DFT results

Task: estimate the PBEsol result for orthorhombic GeTeO4 (space group Cmmm) (at 15 GPa).
Answer: relative volume change -6.472 %

Task: estimate the PBEsol result for trigonal NbMoN2 (space group P3m1) (at 4 GPa).
Answer: relative volume change -1.657 %

Q: What does r2SCAN give for hexagonal Fe7Ru (space group P-6m2) (at 16 GPa)?
A: The relative volume change is -4.397 %.

Task: estimate the PBE result for trigonal HfSiO4 (space group P-3m1) (at 2 GPa).
Answer: relative volume change -2.018 %

Task: estimate the PBE result for tetragonal TaO2F (space group P42/mmc) (at 1.5 GPa).
Answer: relative volume change -0.807 %

Q: What does PBEsol give for trigonal CdZn3SeTe3 (space group P3m1) (at 4.5 GPa)?
A: The relative volume change is -7.418 %.

Q: What does r2SCAN give for Ba3MgNb2O9 (space group P-3m1) (at 10 GPa)?
A: The relative volume change is -5.870 %.

Task: estimate the PBE result for trigonal CoNi7Si4 (space group P-3m1) (at 15 GPa).
Answer: relative volume change -6.144 %

Task: estimate the PBE+D3(BJ) result for tetragonal Pd3Bi2AlCl2 (space group I-4m2) (at 2 GPa).
Answer: relative volume change -3.937 %

Q: What does r2SCAN give for T′-La2PdO4 (space group I4/mmm) (at 4 GPa)?
A: The relative volume change is -2.773 %.

Q: What does rev-vdW-DF2 give for hexagonal Ge2Sb2Te5 (space group P-3m1) (at 4.5 GPa)?
A: The relative volume change is -8.460 %.

Q: What does r2SCAN give for hexagonal MgZnGeSb2 (space group P-6m2) (at 1 GPa)?
A: The relative volume change is -2.345 %.

Task: estimate the PBE result for ScSr2VO6 (space group P4/mmm) (at 4 GPa).
Answer: relative volume change -2.599 %

Q: What does rev-vdW-DF2 give for hexagonal AlB3N4 (space group P-6m2) (at 4 GPa)?
A: The relative volume change is -12.12 %.

Q: What does PBE give for tetragonal Co2HfSi2 (space group I4/mmm) (at 16 GPa)?
A: The relative volume change is -6.889 %.

Q: What does PBEsol give for rhombohedral Rb2SeCl3I3 (space group R3m) (at 2 GPa)?
A: The relative volume change is -11.70 %.

Q: What does PBE give for hexagonal BaSrZr2S6 (space group P-6m2) (at 1 GPa)?
A: The relative volume change is -2.235 %.

Q: What does rev-vdW-DF2 give for trigonal GeBi3SbTe7 (space group P3m1) (at 2 GPa)?
A: The relative volume change is -4.826 %.

Task: estimate the PBEsol result for CuAu-type CuInSe2 (at 1 GPa).
Answer: relative volume change -1.512 %

Task: estimate the PBE result for tetragonal Li4AgBr5 (space group I4/mmm) (at 0.5 GPa).
Answer: relative volume change -1.687 %

Task: estimate the PBE result for Y3GaN4 (space group P3m1) (at 16 GPa).
Answer: relative volume change -12.72 %

Task: estimate the r²SCAN+D3(BJ) result for HfCl3 (space group P63/mcm) (at 2 GPa).
Answer: relative volume change -8.716 %

Task: estimate the PBEsol result for trigonal TiMoN2 (space group P-3m1) (at 5 GPa).
Answer: relative volume change -1.453 %

Q: What does PBEsol give for TaSi5Ge6 (space group P-4m2) (at 6 GPa)?
A: The relative volume change is -6.290 %.

Q: What does PBE give for rhombohedral Ti8C5 (space group R-3m) (at 16 GPa)?
A: The relative volume change is -7.727 %.

Task: estimate the PBE result for rhombohedral Ca2N (space group R-3m) (at 3 GPa).
Answer: relative volume change -7.582 %

Q: What does PBEsol give for rhombohedral ordered Mg0.5Zn0.5Te (space group R3m) (at 1 GPa)?
A: The relative volume change is -2.189 %.

Task: estimate the rev-vdW-DF2 result for rhombohedral Li2Co3F8 (space group R-3m) (at 2 GPa).
Answer: relative volume change -4.159 %

Q: What does PBEsol give for Cs2Pb2Cl3Br3 (space group P4mm) (at 0.5 GPa)?
A: The relative volume change is -2.294 %.

Task: estimate the PBEsol result for L11 NiCu (at 4 GPa).
Answer: relative volume change -1.947 %

Task: estimate the PBE+D3(BJ) result for 1T-TiSe2 (at 1.5 GPa).
Answer: relative volume change -3.084 %

Task: estimate the PBEsol result for tetragonal Sr2BiNbO6 (space group I4/m) (at 5 GPa).
Answer: relative volume change -3.506 %